C2H7AgN6O (space group P21/c) by r2SCAN+rVV10 => conduction-band density-of-states effective mass 4.3 mₑ, effective density of states in the conduction band at 300 K 2.2e+20 per cm³, E_CB2 − E_CB1 0.00 eV, hole effective mass 1.6 mₑ, hole density-of-states effective mass 3.0 mₑ, valence band effective density of states N_v at 300 K 1.3e+20 per cm³
Mn2Ir (space group Pnma) by r²SCAN => free-carrier plasma frequency 2.99 eV, root-mean-square Fermi velocity 3.26 ×10⁵ m/s, ρλ 18.8 ×10⁻¹⁶ Ω m², smallest principal plasma frequency 2.30 eV, highest plasma frequency ω_p in any direction 3.81 eV, product of bulk resistivity and mean free path (ρ_0λ) along the optimal axis 12.1 ×10⁻¹⁶ Ω m²